Computed values

r2SCAN molecular dynamics run on OH/H-terminated Si₀.₅Ge₀.₅(100), OH on dimer Si and H on dimer Ge, on alternate sides of the row, recoil ejection of Si(OH) from the surface, 7.605 eV center-of-mass recoil of Si(OH) along the outward normal, with its Si atom 2.10 Å below the highest atom and 3 Si-Ge bonds to the substrate, cell area 1.22 nm², T = 0 K, one trajectory finished: maximum retarding force on the recoiling Si(OH) fragment = 4.28 eV/Å, vertical displacement of Si(OH) at maximum force = 1.08 Å, ejection angle from the surface normal as the Si(OH) clears the surface = 32 deg, in-plane translational energy of Si(OH) on leaving the surface = 0.27 eV, kinetic energy of the Si(OH) group about its centre of mass as it comes free = 0.16 eV, slab kinetic energy as Si(OH) clears the surface = 0.54 eV